DFT results

In1 Ir8 [I4/mmm, tetragonal]; MACE-MPA-0 (machine-learned potential); volume: 15 Å^3/atom
Ba2GeP2 [P21/c], Al substituting for Ge, 1 in 8; HSE; unit cell dimension a: 8.629 Å; lattice parameter b: 9.565 Å; c lattice constant: 7.531 Å; average bond length at the dopant site (3 nearest neighbors): 2.341 Å; relative variation of the volume per atom: 0.330 %
ZrPbO4 [I41md], (110) surface, 4.9 Å film; r²SCAN; theoretical direct gap E<sub>g</sub>,dir: 1.661 eV
Ba2 Co1 N1 Zn1 [P4/mmm, tetragonal], Ga<sub>Co</sub>, substitution level 1/6; r²SCAN; substitution energy: 0.2 eV
Sb1 Si1 Te3 [R-3, rhombohedral], two-dimensional (2D) nanosheet, 1L; optPBE-vdW; ΔE<sub>f</sub>: 0.0 eV/atom
Si1 Sn3 Zr5 [P6<sub>3</sub>/mcm, hexagonal]; r²SCAN+SOC; average DOS within approximately ±0.4 eV of the Fermi level: 0.551 states/eV per atom
(100)-oriented Ni1 Pd1 Sb2 Sr1 surface [P4/nmm, tetragonal], 6.8 Å thick film; LDA; average DOS within approximately ±0.2 eV of the Fermi level: 0.811 states/eV per atom
(100)-oriented Al1 Rh2 Ta1 surface [I4/mmm, tetragonal], 4.0 Å thick film; GGA-PBEsol; γ<sub>surf</sub>: 2.5 J m-2
Co2 Sn4 Zn1 [R-3m, rhombohedral], neutral Zn<sub>Co</sub>, 28 atoms per supercell; r²SCAN; average DOS within approximately ±0.4 eV of the Fermi level: 0.445 states/eV per atom
Au1 Cr1 Pd3 [C2/c, monoclinic]; MACE-MPA-0 (machine-learned potential) (remark: not the ground state; without LO-TO splitting); top zone-centre optical mode: 190 cm^-1
(010)-oriented ordered Ga<sub>0.4</sub>Al<sub>0.6</sub>P<sub>0.6</sub>Sb<sub>0.4</sub> surface [Imm2, orthorhombic], 10.1 Å thick film; r²SCAN; valence band maximum below the vacuum level: 4.9 eV
Au1 P1 Sr1 [I-4m2, tetragonal], neutral v<sub>P</sub>, 30-atom supercell, referenced to the pure elements; r²SCAN; formation enthalpy: 1.7 eV
Co3PtNi2, (001) film, about 10 Å thick, with Ru for the outermost Co; rev-vdW-DF2 (remark: doubtful); average DOS within approximately ±0.2 eV of the Fermi level: 1.550 states/eV per atom
silver trifluoride (AgF<sub>3</sub>) [Im-3, cubic], neutral Cu<sub>i</sub>, F-rich environment, 32 atoms per supercell; HSE (remark: doubtful: it includes the strain energy of another functional's geometry); formation enthalpy: -6.0 eV
Pd8Au [C2/m]; EAM (force field); volume: 15 Å^3/atom
VTe2 [R3m], sheet, 1 layer; LDA; theoretical bandgap energy: 0.0 eV